Computed values

- (100) tetragonal ordered In₀.₈Ga₀.₂As₀.₈Sb₀.₂ surface (I4̄m2, no. 119), d_slab = 4.3 Å: hybrid DFT (HSE06) ionization potential 5.11 eV
- (010) monoclinic SnTl₂HgI₄ surface (C2/m, no. 12), d_slab = 9.3 Å: DFT (r2SCAN) ionization potential 5.66 eV
- Mg2SnSiP4 (I-4), (100) surface, 5.8 Å film: r2SCAN+rVV10 ionization potential 5.03 eV
- (101̄0) rhombohedral AlCoF₆ surface (R3̄, no. 148), d_slab = 7.2 Å: r2SCAN+rVV10 ionization potential 9.12 eV